Simulation summary

PBEsol0 run on Ba3S5Sn (No. 140), neutral vacancy on the Ba sublattice (8-fold site), 36 atoms/cell finished: calculated widest DOS gap near the Fermi level EF = 2.117 eV, calculated gap between the highest occupied and lowest unoccupied levels = 1.103 eV, largest atomic spin magnetic moment = 0.252 μB